Simulation summary

| formula | method | Ge-O bond distance to the departing ligand in the reactant complex [Å] | total Wiberg-Mayer bond index to the leaving ligand | reciprocal of the compliance constant of the bond that breaks [N/m] | Q_Bader(L), L = leaving ligand, reactant geometry [e] | De (frozen fragment geometries) [kJ/mol] |
|---|---|---|---|---|---|---|
| gas-phase reaction Ge(OEt)4 → Ge(OEt)3 + OEt | PBE0-D3(BJ) | 1.752 | 0.78 | 402 | -0.62 | 394 |